Relaxed structures from a DFT study of Mo substituting for Co at the coincidence interface of Si-terminated CoSi2(111) with Ru(0001)

They can include metastable forms and reference structures, such as a clean host or a free molecule. Learned potentials proposed many of the starting structures, and made any amorphous part.

A periodic cell (Co34MoRu52Si70), relaxed in r2SCAN with the first 34 atoms held:
157
Lattice="9.3964 3.255 0 -7.5171 6.51 0 5.6379 -1.085 23.7908" pbc="T T T"
Ru 3.912 2.855 18.976
Ru 2.38 4.944 18.976
Ru 4.955 5.226 18.976
Ru 8.289 0.727 19.127
Ru 1.214 2.445 19.085
Ru 6.659 3.095 19.085
Ru 12.126 3.571 19.127
Ru 7.745 5.472 19.127
Ru 3.374 7.486 19.085
Ru 5.478 0.576 19.239
Ru -0.377 4.727 19.239
Ru 6.146 7.722 19.239
Ru 9.387 3.257 19.702
Si 7.393 1.989 21.032
Si 11.482 2.164 21.032
Si -1.889 5.427 21.043
Si 9.285 5.617 21.032
Si 3.792 1.95 21.06
Si 1.656 5.5 21.06
Si 5.798 5.575 21.06
Co 3.749 4.342 21.362
Co 9.461 1.158 21.522
Co 7.531 4.242 21.522
Co 11.167 4.371 21.522
Co 5.596 1.034 21.928
Co -0.04 4.396 21.928
Co 5.69 7.596 21.928
Si 1.897 3.27 22.482
Si 5.603 3.274 22.482
Si 9.387 3.257 22.494
Si 3.747 6.482 22.482
Si 7.528 0.05 22.628
Si 13.093 3.25 22.628
Si 7.539 6.47 22.628
Si -1.891 5.433 0.12
Si 3.768 2.19 0.166
Si 1.869 5.41 0.167
Si 5.605 5.444 0.166
Si -0.014 2.183 0.361
Si -5.649 5.439 0.362
Si -0.01 8.688 0.361
Co -3.727 4.335 0.965
Co 3.745 4.347 0.954
Co -0.024 4.397 0.969
Co -1.923 7.57 0.968
Co 1.907 1.121 1.072
Co 7.463 4.373 1.071
Co 1.869 7.558 1.071
Si 5.593 3.242 1.768
Si -1.876 3.292 1.8
Si 1.861 3.303 1.778
Si 9.383 3.267 1.806
Si -3.757 6.492 1.798
Si -0.041 6.522 1.808
Si 3.78 6.502 1.77
Si -3.77 4.354 3.292
Si -0.012 4.369 3.296
Si 3.739 4.358 3.276
Si -1.894 7.609 3.297
Si 1.872 1.107 3.351
Si 7.502 4.374 3.351
Si 1.856 7.612 3.351
Co -1.888 3.298 4.089
Co 1.867 3.287 4.067
Co 5.61 3.277 4.051
Co 9.379 3.279 4.085
Co -3.76 6.517 4.085
Co -0.021 6.523 4.102
Co 3.74 6.518 4.055
Si -0.012 2.201 4.826
Si 3.744 2.189 4.831
Si 7.487 2.193 4.812
Si 5.622 5.449 4.822
Si 3.747 8.691 4.806
Si 1.866 5.441 4.867
Si -1.89 5.451 4.886
Si 5.597 3.318 6.348
Si 3.727 6.519 6.349
Si -1.906 3.319 6.373
Si 1.878 3.283 6.365
Si 9.371 3.29 6.36
Si -3.739 6.54 6.37
Si -0.003 6.506 6.391
Co -0.032 2.245 7.119
Co 3.761 2.199 7.134
Co 7.455 2.184 7.09
Co 5.603 5.495 7.12
Co 3.779 8.69 7.087
Co 1.886 5.411 7.203
Co -1.877 5.463 7.225
Si 1.848 1.109 7.793
Si 7.482 4.372 7.818
Si 1.866 7.621 7.806
Si 5.595 1.112 7.997
Si 3.78 4.347 8.01
Si 0.001 4.397 8.019
Si 5.646 7.644 7.968
Si 7.486 2.172 9.306
Si 3.794 8.681 9.328
Si 3.646 2.119 9.385
Si -0.087 2.26 9.362
Si 5.641 5.571 9.358
Si 1.925 5.428 9.496
Si -1.883 5.482 9.492
Co 1.701 1.055 10.019
Co 1.871 7.695 10.031
Co 7.464 4.377 10.074
Co 5.481 1.069 10.445
Co 5.712 7.652 10.444
Co -0.026 4.478 10.46
Mo 3.994 4.249 10.689
Si 1.701 3.091 10.917
Si 0.083 6.721 10.94
Si 3.666 6.786 10.938
Si 3.439 0.062 10.988
Si 9.325 3.267 10.968
Si 7.601 6.423 10.954
Si 6.2 3.032 11.215
Ru -1.897 5.417 12.314
Ru 1.36 0.956 12.732
Ru 2.028 8.092 12.75
Ru 7.893 3.958 12.787
Ru 4.123 1.198 12.932
Ru 6.741 1.367 12.899
Ru -0.247 3.211 12.87
Ru 0.839 5.593 12.909
Ru 6.283 6.218 12.897
Ru 4.767 8.352 12.861
Ru 2.528 3.44 13.037
Ru 3.579 5.829 13.033
Ru 5.122 3.731 13.092
Ru 2.741 0.235 14.922
Ru 1.11 2.438 14.95
Ru 9.397 3.246 14.885
Ru 7.798 5.521 14.923
Ru 0.721 7.257 14.938
Ru 6.236 7.799 14.945
Ru 5.501 0.444 14.983
Ru 3.908 2.69 15.049
Ru 6.716 2.988 14.986
Ru -0.494 4.757 14.956
Ru 2.241 5.005 15.035
Ru 5.082 5.322 15.05
Ru 3.428 7.569 14.951
Ru 2.407 3.372 16.973
Ru 5.252 3.671 16.974
Ru 10.661 4.126 17.046
Ru 3.571 5.982 16.973
Ru 4.07 1.111 17.067
Ru 6.794 1.411 17.089
Ru 9.511 1.722 17.053
Ru -0.305 3.164 17.082
Ru 8.001 3.923 17.05
Ru -1.89 5.419 17.126
Ru 0.794 5.671 17.057
Ru 6.38 6.237 17.062
Ru 4.756 8.437 17.081

A periodic cell (Co34MoRu52Si70), relaxed in r2SCAN with the first 34 atoms held:
157
Lattice="9.3964 3.255 0 -7.5171 6.51 0 5.6379 -1.085 23.7908" pbc="T T T"
Ru 3.912 2.855 18.976
Ru 2.38 4.944 18.976
Ru 4.955 5.226 18.976
Ru 8.289 0.727 19.127
Ru 1.214 2.445 19.085
Ru 6.659 3.095 19.085
Ru 12.126 3.571 19.127
Ru 7.745 5.472 19.127
Ru 3.374 7.486 19.085
Ru 5.478 0.576 19.239
Ru -0.377 4.727 19.239
Ru 6.146 7.722 19.239
Ru 9.387 3.257 19.702
Si 7.393 1.989 21.032
Si 11.482 2.164 21.032
Si -1.889 5.427 21.043
Si 9.285 5.617 21.032
Si 3.792 1.95 21.06
Si 1.656 5.5 21.06
Si 5.798 5.575 21.06
Co 3.749 4.342 21.362
Co 9.461 1.158 21.522
Co 7.531 4.242 21.522
Co 11.167 4.371 21.522
Co 5.596 1.034 21.928
Co -0.04 4.396 21.928
Co 5.69 7.596 21.928
Si 1.897 3.27 22.482
Si 5.603 3.274 22.482
Si 9.387 3.257 22.494
Si 3.747 6.482 22.482
Si 7.528 0.05 22.628
Si 13.093 3.25 22.628
Si 7.539 6.47 22.628
Si -1.899 5.423 0.116
Si 3.763 2.181 0.166
Si 1.864 5.398 0.167
Si 5.599 5.433 0.165
Si -0.025 2.164 0.359
Si -5.657 5.426 0.358
Si -0.018 8.673 0.358
Co -3.738 4.325 0.961
Co 3.741 4.335 0.957
Co -0.034 4.379 0.96
Co -1.931 7.557 0.964
Co 1.897 1.108 1.068
Co 7.452 4.353 1.068
Co 1.865 7.543 1.067
Si 5.583 3.224 1.779
Si 9.373 3.248 1.802
Si -1.891 3.272 1.781
Si 1.852 3.29 1.765
Si -3.767 6.477 1.786
Si -0.048 6.504 1.784
Si 3.772 6.484 1.776
Si 1.842 1.076 3.343
Si -3.796 4.326 3.285
Si -0.031 4.332 3.282
Si 3.731 4.327 3.28
Si 7.475 4.319 3.343
Si -1.913 7.583 3.289
Si 1.854 7.578 3.342
Co -1.922 3.239 4.059
Co 5.591 3.237 4.074
Co 9.359 3.234 4.08
Co 1.852 3.252 4.051
Co -3.795 6.501 4.069
Co -0.024 6.495 4.066
Co 3.729 6.483 4.07
Si -0.038 2.161 4.782
Si 7.473 2.15 4.822
Si -1.915 5.41 4.773
Si 3.728 8.657 4.814
Si 3.716 2.157 4.853
Si 1.851 5.401 4.861
Si 5.596 5.407 4.856
Si 1.841 3.235 6.338
Si -1.977 3.262 6.341
Si 0.011 6.471 6.336
Si 9.338 3.215 6.354
Si 5.573 3.257 6.361
Si -3.799 6.514 6.354
Si 3.694 6.462 6.368
Co -1.889 5.446 7.036
Co 7.438 2.107 7.125
Co -0.085 2.185 7.05
Co 3.74 8.635 7.101
Co 3.712 2.193 7.189
Co 1.845 5.351 7.208
Co 5.548 5.42 7.193
Si 1.802 1.065 7.78
Si 7.449 4.311 7.781
Si 5.531 1.077 7.911
Si -0.05 4.313 7.902
Si 1.85 7.552 7.859
Si 5.643 7.594 7.951
Si 3.71 4.325 8.06
Si -1.806 5.499 9.198
Si -0.177 2.18 9.274
Si 7.386 1.947 9.363
Si 3.747 8.636 9.354
Si 3.617 2.161 9.47
Si 1.79 5.309 9.503
Si 5.576 5.353 9.493
Co 1.618 1.077 9.978
Co 7.485 4.078 9.996
Co 1.815 7.516 10.124
Co -0.291 4.32 10.381
Co 5.351 0.844 10.453
Co 3.663 4.287 10.592
Mo 5.991 7.693 10.598
Si 5.715 3.032 10.891
Si 1.544 3.088 10.939
Si -0.063 6.564 10.942
Si 3.735 6.695 10.896
Si 9.347 3.164 10.979
Si 3.212 0.169 11.103
Si 7.665 5.92 11.132
Ru 1.356 0.952 12.715
Ru 7.876 3.954 12.746
Ru -1.862 5.444 12.727
Ru 2.041 8.11 12.8
Ru 6.73 1.414 12.872
Ru -0.225 3.221 12.899
Ru 0.844 5.626 12.906
Ru 4.77 8.373 12.937
Ru 4.149 1.234 12.954
Ru 2.54 3.467 12.987
Ru 5.129 3.746 12.989
Ru 3.604 5.832 13.005
Ru 6.295 6.245 12.994
Ru 2.744 0.259 14.948
Ru 1.136 2.446 14.942
Ru 6.706 3.01 14.936
Ru 9.394 3.263 14.879
Ru 0.715 7.268 14.921
Ru 5.517 0.47 14.987
Ru 3.923 2.732 15.023
Ru -0.477 4.762 14.974
Ru 2.246 5.005 15.022
Ru 5.078 5.303 15.038
Ru 7.818 5.514 14.956
Ru 3.431 7.56 14.964
Ru 6.24 7.821 15.01
Ru 2.415 3.379 16.971
Ru 5.26 3.669 16.971
Ru 7.995 3.916 17.049
Ru 3.576 5.977 16.971
Ru 4.072 1.134 17.06
Ru 6.8 1.432 17.079
Ru 9.507 1.726 17.054
Ru -0.29 3.166 17.088
Ru 10.657 4.133 17.053
Ru 0.805 5.678 17.054
Ru 6.375 6.234 17.064
Ru 4.752 8.443 17.093
Ru -1.88 5.431 17.15

A periodic cell (Co34MoRu52Si70), relaxed in r2SCAN with the first 34 atoms held:
157
Lattice="9.3964 3.255 0 -7.5171 6.51 0 5.6379 -1.085 23.7908" pbc="T T T"
Ru 3.912 2.855 18.976
Ru 2.38 4.944 18.976
Ru 4.955 5.226 18.976
Ru 8.289 0.727 19.127
Ru 1.214 2.445 19.085
Ru 6.659 3.095 19.085
Ru 12.126 3.571 19.127
Ru 7.745 5.472 19.127
Ru 3.374 7.486 19.085
Ru 5.478 0.576 19.239
Ru -0.377 4.727 19.239
Ru 6.146 7.722 19.239
Ru 9.387 3.257 19.702
Si 7.393 1.989 21.032
Si 11.482 2.164 21.032
Si -1.889 5.427 21.043
Si 9.285 5.617 21.032
Si 3.792 1.95 21.06
Si 1.656 5.5 21.06
Si 5.798 5.575 21.06
Co 3.749 4.342 21.362
Co 9.461 1.158 21.522
Co 7.531 4.242 21.522
Co 11.167 4.371 21.522
Co 5.596 1.034 21.928
Co -0.04 4.396 21.928
Co 5.69 7.596 21.928
Si 1.897 3.27 22.482
Si 5.603 3.274 22.482
Si 9.387 3.257 22.494
Si 3.747 6.482 22.482
Si 7.528 0.05 22.628
Si 13.093 3.25 22.628
Si 7.539 6.47 22.628
Si -1.897 5.431 0.123
Si 3.761 2.19 0.166
Si 1.861 5.407 0.17
Si 5.598 5.444 0.169
Si -0.022 2.178 0.364
Si -5.657 5.438 0.365
Si -0.019 8.683 0.361
Co -3.735 4.336 0.969
Co 3.736 4.348 0.959
Co -0.033 4.393 0.972
Co -1.933 7.567 0.969
Co 1.9 1.121 1.075
Co 7.453 4.368 1.073
Co 1.859 7.556 1.072
Si 5.582 3.239 1.764
Si -1.888 3.288 1.806
Si 1.85 3.302 1.788
Si 9.374 3.265 1.812
Si -3.767 6.491 1.81
Si -0.053 6.518 1.808
Si 3.77 6.503 1.778
Si -3.786 4.359 3.297
Si -0.031 4.357 3.304
Si 3.72 4.354 3.28
Si -1.913 7.603 3.294
Si 1.854 1.1 3.355
Si 7.486 4.365 3.352
Si 1.846 7.604 3.352
Co 5.59 3.271 4.046
Co -1.916 3.283 4.1
Co 1.853 3.275 4.086
Co 9.366 3.272 4.095
Co -3.779 6.526 4.106
Co -0.039 6.517 4.101
Co 3.727 6.513 4.07
Si -0.031 2.196 4.838
Si 7.479 2.179 4.819
Si 3.733 8.686 4.819
Si 3.72 2.185 4.877
Si -1.914 5.442 4.881
Si 1.843 5.439 4.866
Si 5.595 5.45 4.863
Si 5.583 3.302 6.277
Si -1.961 3.301 6.368
Si 1.848 3.269 6.374
Si 9.37 3.26 6.359
Si -0.047 6.503 6.383
Si 3.709 6.516 6.355
Si -3.775 6.551 6.387
Co -0.057 2.23 7.147
Co 7.426 2.17 7.113
Co 3.763 8.685 7.11
Co 3.755 2.227 7.235
Co -1.921 5.418 7.216
Co 1.817 5.422 7.2
Co 5.548 5.466 7.209
Si 7.525 4.401 7.726
Si 1.844 1.106 7.82
Si 1.86 7.613 7.81
Si 5.559 0.976 7.983
Si -0.041 4.388 8.028
Si 3.603 4.423 7.986
Si 5.617 7.615 7.99
Mo 5.65 3.323 8.865
Si 7.557 1.967 9.336
Si 3.78 8.682 9.349
Si -0.124 2.246 9.379
Si 1.849 5.415 9.538
Si -1.917 5.453 9.51
Si 3.58 2.148 9.593
Si 5.458 5.608 9.554
Co 1.663 1.06 10.047
Co 1.88 7.668 10.074
Co 5.501 1.016 10.48
Co -0.092 4.422 10.476
Co 5.758 7.577 10.502
Co 3.651 4.37 10.635
Si 3.45 0.032 10.99
Si 1.646 3.096 10.962
Si 9.345 3.232 11.016
Si 7.616 6.106 10.984
Si 0.055 6.651 10.98
Si 3.672 6.776 10.973
Si 6.343 3.213 11.165
Ru -1.884 5.419 12.319
Ru 7.921 3.987 12.735
Ru 1.366 0.957 12.758
Ru 2.044 8.095 12.786
Ru 4.128 1.198 12.926
Ru 6.739 1.418 12.884
Ru -0.251 3.221 12.872
Ru 0.842 5.595 12.923
Ru 6.28 6.234 12.911
Ru 4.776 8.365 12.88
Ru 2.552 3.456 13.021
Ru 5.104 3.738 12.996
Ru 3.586 5.816 13.03
Ru 2.742 0.242 14.93
Ru 1.115 2.448 14.946
Ru 6.703 3.016 14.947
Ru 9.401 3.255 14.9
Ru 7.798 5.537 14.935
Ru 0.714 7.263 14.938
Ru 5.507 0.453 14.972
Ru 3.929 2.697 15.028
Ru -0.494 4.768 14.963
Ru 2.244 5.011 15.034
Ru 5.096 5.298 15.026
Ru 3.434 7.564 14.958
Ru 6.242 7.816 14.965
Ru 2.418 3.372 16.966
Ru 5.254 3.67 16.971
Ru 7.991 3.925 17.039
Ru 10.659 4.131 17.049
Ru 3.582 5.978 16.969
Ru 4.074 1.121 17.061
Ru 6.797 1.424 17.084
Ru 9.508 1.724 17.058
Ru -0.299 3.17 17.087
Ru -1.886 5.427 17.133
Ru 0.795 5.673 17.058
Ru 6.372 6.238 17.063
Ru 4.759 8.442 17.082

A periodic cell (Co35Ru52Si70), relaxed in r2SCAN with the first 34 atoms held:
157
Lattice="9.3964 3.255 0 -7.5171 6.51 0 5.6379 -1.085 23.7908" pbc="T T T"
Ru 3.912 2.855 18.976
Ru 2.38 4.944 18.976
Ru 4.955 5.226 18.976
Ru 8.289 0.727 19.127
Ru 1.214 2.445 19.085
Ru 6.659 3.095 19.085
Ru 12.126 3.571 19.127
Ru 7.745 5.472 19.127
Ru 3.374 7.486 19.085
Ru 5.478 0.576 19.239
Ru -0.377 4.727 19.239
Ru 6.146 7.722 19.239
Ru 9.387 3.257 19.702
Si 7.393 1.989 21.032
Si 11.482 2.164 21.032
Si -1.889 5.427 21.043
Si 9.285 5.617 21.032
Si 3.792 1.95 21.06
Si 1.656 5.5 21.06
Si 5.798 5.575 21.06
Co 3.749 4.342 21.362
Co 9.461 1.158 21.522
Co 7.531 4.242 21.522
Co 11.167 4.371 21.522
Co 5.596 1.034 21.928
Co -0.04 4.396 21.928
Co 5.69 7.596 21.928
Si 1.897 3.27 22.482
Si 5.603 3.274 22.482
Si 9.387 3.257 22.494
Si 3.747 6.482 22.482
Si 7.528 0.05 22.628
Si 13.093 3.25 22.628
Si 7.539 6.47 22.628
Si -1.896 5.424 0.126
Si 3.763 2.184 0.171
Si 1.861 5.405 0.174
Si 5.599 5.441 0.174
Si -0.016 2.176 0.369
Si -5.653 5.432 0.368
Si -0.013 8.677 0.367
Co -3.733 4.329 0.978
Co 3.734 4.342 0.963
Co -0.031 4.389 0.982
Co -1.928 7.557 0.973
Co 1.903 1.115 1.083
Co 7.46 4.365 1.077
Co 1.865 7.549 1.081
Si 5.585 3.229 1.757
Si -1.883 3.282 1.823
Si 1.852 3.297 1.801
Si 9.379 3.256 1.825
Si -3.763 6.484 1.822
Si -0.044 6.512 1.83
Si 3.773 6.494 1.8
Si -3.777 4.349 3.31
Si 3.727 4.342 3.289
Si -0.025 4.351 3.322
Si -1.904 7.596 3.304
Si 1.858 1.084 3.366
Si 7.501 4.354 3.361
Si 1.862 7.584 3.368
Co 5.605 3.266 4.031
Co -1.914 3.268 4.124
Co 1.86 3.26 4.103
Co 9.369 3.251 4.115
Co -3.77 6.515 4.124
Co -0.032 6.515 4.132
Co 3.748 6.492 4.104
Si 3.744 8.669 4.833
Si -0.025 2.179 4.854
Si 3.738 2.178 4.879
Si 7.476 2.173 4.854
Si -1.903 5.428 4.903
Si 1.853 5.425 4.887
Si 5.609 5.423 4.894
Si 5.585 3.279 6.265
Si 9.378 3.242 6.38
Si -1.937 3.265 6.399
Si 1.875 3.263 6.395
Si -3.756 6.535 6.408
Si -0.049 6.505 6.42
Si 3.735 6.472 6.398
Co 3.776 8.653 7.125
Co -0.027 2.199 7.155
Co 7.39 2.208 7.186
Co -1.916 5.393 7.234
Co 1.828 5.413 7.217
Co 3.812 2.235 7.252
Co 5.582 5.362 7.285
Si 1.875 1.086 7.832
Si 7.536 4.379 7.803
Si 1.854 7.601 7.834
Si 5.574 0.989 8.008
Si -0.029 4.363 8.031
Si 3.641 4.377 8.043
Si 5.631 7.572 8.008
Co 5.687 3.308 8.888
Si 7.528 2.005 9.376
Si -0.091 2.208 9.385
Si 3.792 8.661 9.367
Si 3.632 2.15 9.532
Si -1.904 5.449 9.524
Si 1.867 5.392 9.539
Si 5.513 5.515 9.542
Co 1.71 1.043 10.06
Co 1.878 7.639 10.082
Co 5.544 1.104 10.412
Co -0.075 4.382 10.464
Co 5.761 7.541 10.479
Co 3.769 4.316 10.563
Si 1.695 3.086 10.942
Si 3.515 0.017 10.965
Si 9.349 3.224 10.988
Si 7.622 6.06 10.987
Si 0.049 6.631 10.963
Si 3.688 6.74 10.951
Si 6.246 3.28 11.082
Ru -1.884 5.415 12.261
Ru 7.887 3.987 12.678
Ru 1.358 0.958 12.759
Ru 2.039 8.102 12.782
Ru 4.124 1.2 12.91
Ru 6.734 1.432 12.863
Ru -0.246 3.215 12.868
Ru 0.839 5.595 12.913
Ru 6.276 6.244 12.912
Ru 4.776 8.366 12.869
Ru 2.547 3.455 13.016
Ru 5.11 3.74 12.993
Ru 3.587 5.825 13.023
Ru 2.744 0.244 14.92
Ru 1.117 2.449 14.94
Ru 6.709 3.019 14.936
Ru 9.393 3.259 14.889
Ru 7.8 5.527 14.922
Ru 0.707 7.266 14.922
Ru 3.435 7.564 14.949
Ru 5.51 0.454 14.957
Ru 3.928 2.701 15.024
Ru -0.495 4.768 14.959
Ru 2.242 5.013 15.029
Ru 5.093 5.299 15.024
Ru 6.242 7.817 14.96
Ru 2.417 3.374 16.963
Ru 5.257 3.668 16.968
Ru 7.99 3.924 17.034
Ru 10.658 4.131 17.047
Ru 3.581 5.979 16.966
Ru 4.074 1.12 17.055
Ru 6.795 1.424 17.08
Ru 9.507 1.722 17.051
Ru -0.299 3.168 17.084
Ru -1.886 5.429 17.128
Ru 0.794 5.674 17.054
Ru 6.374 6.237 17.059
Ru 4.758 8.442 17.077

A periodic cell (Co34MoRu52Si70), relaxed in r2SCAN with the first 34 atoms held:
157
Lattice="9.3964 3.255 0 -7.5171 6.51 0 5.6379 -1.085 23.7908" pbc="T T T"
Ru 3.912 2.855 18.976
Ru 2.38 4.944 18.976
Ru 4.955 5.226 18.976
Ru 8.289 0.727 19.127
Ru 1.214 2.445 19.085
Ru 6.659 3.095 19.085
Ru 12.126 3.571 19.127
Ru 7.745 5.472 19.127
Ru 3.374 7.486 19.085
Ru 5.478 0.576 19.239
Ru -0.377 4.727 19.239
Ru 6.146 7.722 19.239
Ru 9.387 3.257 19.702
Si 7.393 1.989 21.032
Si 11.482 2.164 21.032
Si -1.889 5.427 21.043
Si 9.285 5.617 21.032
Si 3.792 1.95 21.06
Si 1.656 5.5 21.06
Si 5.798 5.575 21.06
Co 3.749 4.342 21.362
Co 9.461 1.158 21.522
Co 7.531 4.242 21.522
Co 11.167 4.371 21.522
Co 5.596 1.034 21.928
Co -0.04 4.396 21.928
Co 5.69 7.596 21.928
Si 1.897 3.27 22.482
Si 5.603 3.274 22.482
Si 9.387 3.257 22.494
Si 3.747 6.482 22.482
Si 7.528 0.05 22.628
Si 13.093 3.25 22.628
Si 7.539 6.47 22.628
Si -1.89 5.428 0.119
Si 3.77 2.185 0.165
Si 1.869 5.403 0.166
Si 5.606 5.439 0.165
Si -0.013 2.175 0.361
Si -5.646 5.43 0.361
Si -0.01 8.68 0.361
Co -3.724 4.33 0.966
Co 3.747 4.341 0.953
Co -0.024 4.388 0.967
Co -1.923 7.563 0.967
Co 1.91 1.113 1.071
Co 7.463 4.364 1.07
Co 1.87 7.548 1.07
Si 5.593 3.233 1.772
Si -1.876 3.281 1.805
Si 1.864 3.296 1.771
Si 9.384 3.256 1.8
Si -3.756 6.484 1.804
Si -0.04 6.511 1.806
Si 3.783 6.493 1.77
Si 1.881 1.086 3.348
Si -3.762 4.341 3.292
Si 3.749 4.341 3.274
Si -0.013 4.35 3.293
Si 7.502 4.355 3.348
Si -1.895 7.592 3.293
Si 1.861 7.587 3.348
Co -1.891 3.277 4.099
Co 1.874 3.269 4.056
Co 5.613 3.255 4.058
Co 9.385 3.256 4.072
Co -3.753 6.502 4.097
Co -0.028 6.502 4.1
Co 3.757 6.498 4.055
Si -0.004 2.179 4.8
Si 3.745 2.174 4.846
Si 7.494 2.173 4.8
Si 1.873 5.425 4.845
Si 5.625 5.422 4.846
Si 3.751 8.668 4.799
Si -1.891 5.426 4.897
Si 9.387 3.256 6.337
Si -1.911 3.285 6.379
Si 1.898 3.275 6.355
Si 5.598 3.274 6.357
Si -3.733 6.517 6.378
Si -0.022 6.479 6.379
Si 3.75 6.477 6.353
Co 7.461 2.142 7.08
Co -0.012 2.224 7.078
Co 3.798 8.654 7.077
Co 3.761 2.186 7.161
Co 1.877 5.407 7.161
Co 5.608 5.431 7.163
Co -1.889 5.426 7.254
Si 1.866 1.087 7.758
Si 7.505 4.337 7.758
Si 1.873 7.597 7.757
Si 5.565 1.074 7.997
Si 3.748 4.339 8.043
Si 0.011 4.398 7.993
Si 5.669 7.548 7.996
Si 7.36 2.088 9.312
Si -0.01 2.337 9.31
Si 3.893 8.596 9.31
Si 3.631 2.117 9.434
Si 5.728 5.353 9.436
Si 1.881 5.557 9.431
Si -1.889 5.426 9.544
Co 1.651 0.936 9.974
Co 7.74 4.228 9.974
Co 1.85 7.858 9.973
Co 5.497 1.052 10.461
Co 0.03 4.471 10.459
Co 5.723 7.501 10.461
Mo 3.742 4.34 10.697
Si 3.468 0.005 10.962
Si 1.664 2.909 10.979
Si 6.019 3.251 10.976
Si 7.642 6.268 10.963
Si 0.133 6.75 10.963
Si 3.555 6.856 10.976
Si 9.384 3.256 11.188
Ru -1.889 5.43 12.284
Ru 1.407 0.992 12.768
Ru 7.815 3.993 12.765
Ru 2.018 8.042 12.767
Ru 4.122 1.195 12.917
Ru 6.713 1.438 12.868
Ru -0.249 3.228 12.868
Ru 0.837 5.59 12.918
Ru 6.287 6.241 12.92
Ru 4.78 8.361 12.868
Ru 5.13 3.735 13.049
Ru 2.529 3.45 13.05
Ru 3.585 5.845 13.051
Ru 2.748 0.238 14.932
Ru 9.385 3.257 14.899
Ru 7.804 5.525 14.933
Ru 0.697 7.26 14.933
Ru 5.513 0.455 14.965
Ru 1.105 2.448 14.965
Ru 3.918 2.697 15.039
Ru 6.711 2.997 14.963
Ru -0.496 4.758 14.967
Ru 2.241 5.016 15.04
Ru 5.087 5.309 15.041
Ru 3.434 7.581 14.964
Ru 6.233 7.813 14.965
Ru 2.414 3.375 16.972
Ru 5.253 3.67 16.972
Ru 7.994 3.925 17.049
Ru 3.577 5.984 16.973
Ru 4.073 1.116 17.06
Ru 6.793 1.421 17.089
Ru 9.503 1.719 17.05
Ru -0.306 3.167 17.09
Ru 10.659 4.127 17.051
Ru -1.889 5.428 17.127
Ru 0.792 5.675 17.06
Ru 6.379 6.238 17.059
Ru 4.757 8.441 17.09
